Simulation summary

When GaAlGeO₅ (Pc) is calculated with MACE-MPA-0 (machine-learned potential), the ΔE_f is -2.31 eV/atom.
When a freestanding sheet of Sn₂S₃Se (P2₁/m) (1 layer) is calculated with r2SCAN+D3(BJ), the ΔE_f is -0.47 eV/atom.
When Ba5SrPbSnO2 (P4/mmm) is calculated with DFT-LDA, the ΔE_f is -1.58 eV/atom.
When marcasite-type RuAs2 (Pnnm) is calculated with r²SCAN (remark: doubtful: it includes the strain energy of another functional's geometry), the ΔE_f is -0.46 eV/atom.
When TiTaAl₄ (Amm2) is calculated with GGA-PBEsol, the ΔE_f is -0.34 eV/atom.
When a freestanding sheet of Pt₂Se₃S is calculated with GGA-PBEsol, the ΔE_f is -0.38 eV/atom.
When SnGeSe₄ (P2/m) is calculated with PET-OMAD-S (machine-learned potential) (remark: doubtful: it includes the strain energy of another functional's geometry), the ΔE_f is -0.24 eV/atom.
When TaTi₃Si₄ (Pmmm) is calculated with PET-OMAD-S (machine-learned potential), the ΔE_f is -0.54 eV/atom.
We ran r²SCAN on GaAlO₃ (R3c) (remark: doubtful: it includes the strain energy of another functional's geometry) and found that its ΔE_f is -2.73 eV/atom.
When GeSiO₄ (Pmn2₁) is calculated with DFT-LDA (remark: doubtful: it includes the strain energy of another functional's geometry), the ΔE_f is -2.57 eV/atom.
We ran GGA-PBE on AgHF2 (R-3m) (remark: doubtful: it includes the strain energy of another functional's geometry) and found that its ΔE_f is -1.30 eV/atom.
When MgZnTe₂ (P3m1) is calculated with GGA-PBE, the ΔE_f is -0.65 eV/atom.
When TaNb₂P₃ (Fdd2) is calculated with GGA-PBEsol (remark: doubtful: it includes the strain energy of another functional's geometry), the ΔE_f is -1.08 eV/atom.
When Li₄SrN₂ (I4₁/amd) is calculated with MACE-MPA-0 (machine-learned potential), the ΔE_f is -0.47 eV/atom.
When a freestanding sheet of Ge₄Te₃Se is calculated with SCAN (remark: doubtful: it includes the strain energy of another functional's geometry), the ΔE_f is 0.03 eV/atom.
We ran r²SCAN on Nb₄C₂PS (P6̄m2) (remark: doubtful: it includes the strain energy of another functional's geometry) and found that its ΔE_f is -0.95 eV/atom.